Calculated properties

lithium hydride in P6₃/mmc by DFT (PBEsol) => calculated density 0.720 g/cm³, average nearest-neighbour interatomic distance 1.868 Å, cell parameter a 3.236 Å, lattice constant c 4.044 Å, ⟨d⟩ from the H site to its 4 NNs 1.907 Å; vs measured: LiH (Fm-3m): density = 0.78 g/cm³ (relative density)
CrFeB8 in P2/m, +1.2% biaxial strain in the (001) plane by MACE-MPA-0 (machine-learned potential) => atomic volume 7 Å^3/atom
ordered HgS₀.₂Te₀.₈ in R3m by DFT-LDA => atomic volume 32 Å^3/atom
rutile niobium dioxide by DFT-LDA => total DOS at the Fermi energy 0.529 states/eV per atom
LiNbO3 in C2/m, +1% uniaxial strain along [010] by DFT (PBEsol) => cell parameter a 5.009 Å, unit-cell parameter b 9.726 Å, lattice constant c 5.049 Å, calculated density 4.067 g/cm³, average nearest-neighbour interatomic distance 1.964 Å, minimum first-shell distance around Li 2.032 Å; vs measured: unstrained LiNbO3 (point group 3m, R3c): density = 4.7 g/cm³ (single crystal)
SnPtS4 in C2/m by rVV10 => E_form -0.5 eV per atom
L21 LuCu₂In, under an applied pressure of 10 GPa by PET-MAD-S 1.6 (machine-learned potential) => lowest optical-branch frequency at the BZ center (negative for an imaginary mode) 144.4 cm^-1
SnSi4C5 in I-4m2 by PET-MAD-S 1.6 (machine-learned potential) => lowest optical-branch frequency at the BZ center (negative for an imaginary mode) 141.5 cm^-1
zinc silicon nitride in P-6m2, under an applied pressure of 6 GPa by r2SCAN+D3(BJ) => computed VBM–CBM gap 0.0 eV
trigonal Te in P3221, at 0.5 GPa by DFT-LDA => lowest optical-branch frequency at the BZ center (negative for an imaginary mode) 79.52 cm^-1
graphite (carbon) in P6₃/mmc, biaxially strained by +1% in the (0001) plane, cell otherwise fixed by optB88-vdW => ΔE vs. the undeformed cell 6.369 meV per atom, mean in-plane stress (negative in compression) 11.41 GPa
HfTi₅C₃N₃ in Pm, strained +3% in shear between [001] and [010] by WC => computed VBM–CBM gap 0.0 eV
niobium molybdenum nitride NbMoN₂ in P-3m1, P-3m1 configuration, 62% heteroatomic pairs by DFT (PBE) => electronic DOS in a window of about ±0.4 eV centered on the Fermi energy 0.433 states/eV per atom, energy relative to the P-3m1 ordering with 25% unlike pairs -12.87 meV per atom
Li6S2HI in C2, +3% biaxial strain in the (001) plane, other dimensions held by PBEsol+D3 => computed VBM–CBM gap 3.0 eV
CuAu-ordered In₀.₅Ga₀.₅Sb by PET-MAD-S 1.6 (machine-learned potential) => atomic volume 32 Å^3/atom
zirconium niobium molybdenum nitride ZrNb₂MoN₄ in P2/m, +1.6% [010] uniaxial strain by MACE-MPA-0 (machine-learned potential) => ΔE vs. the undeformed cell 2.992 meV per atom, uniaxial stress (tension positive) 5.302 GPa
La-123 in Pmmm, +3% [001] uniaxial strain by DFT (PBEsol) => ΔE vs. the undeformed cell 4.479 meV per atom
ordered In₀.₅Al₀.₅Sb in P3m1, biaxially strained by -1% in the (0001) plane by WC => computed VBM–CBM gap 0.5 eV
strontium hafnium zirconium oxide Sr₃Hf₂ZrO₉ in P4/mmm by r2SCAN meta-GGA => E_form -3.7 eV per atom
tungsten tantalum rhenium sulfide W₂TaReS₈ in P-6m2 by optB88-vdW => electronic DOS in a window of about ±0.4 eV centered on the Fermi energy 0.376 states/eV per atom, spin polarization near EF 5.08 %, maximum local spin moment 0.231 μ_B
GaAlNP in P3m1, -3% biaxial strain in the (10-10) plane by PET-OMAD-S (machine-learned potential) => ΔE vs. the undeformed cell 19.00 meV per atom, mean in-plane stress (negative in compression) -6.609 GPa
NiPd in P63/mmc by EAM (force field) (remark: without LO-TO splitting) => highest optical phonon frequency at Γ 254 cm^-1
In3AlGaAs5 in Cm, -0.5% uniaxial strain along [010] by PET-MAD-S 1.6 (machine-learned potential) => ΔE vs. the undeformed cell 0.163 meV per atom, uniaxial stress (tension positive) -0.404 GPa
lithium platinum oxide Li₈PtO₆ in R-3, under an applied pressure of 2.5 GPa by PET-OMat-S (machine-learned potential) => atomic volume 8 Å^3/atom
lithium silver chloride LiAgCl₂ in P4/mmm by DFT (PBE) => atomic volume 20 Å^3/atom
α-LiAlO2 in R-3m, -0.75% biaxial strain in the (0001) plane by DFT (PBEsol) => static k value 11
InGaScAlO₆ in Cm, +1.5% [010] uniaxial strain by DFT (PBE) => ΔE vs. the undeformed cell 1.948 meV per atom, uniaxial stress (tension positive) 3.490 GPa
ScCu2AlO4 in P-3m1 by DFT (PBE) (remark: without LO-TO splitting) => highest optical phonon frequency at Γ 732 cm^-1
calcium strontium titanium oxide Ca₂SrTi₃O₉ in Amm2 by rigid-ion Morse (force field) (remark: doubtful) => B0 175 GPa
Ti₄CN₃ in Cmmm by DFT (PBE) => electronic DOS in a window of about ±0.2 eV centered on the Fermi energy 0.371 states/eV per atom
Hf₃BC₂ in I4/mmm, under an applied pressure of 16 GPa by DFT (PBEsol) => electronic DOS in a window of about ±0.2 eV centered on the Fermi energy 0.253 states/eV per atom
ordered CoGe₀.₂₅Si₀.₇₅ in P2₁ by PET-OMat-S (machine-learned potential) => B0 196 GPa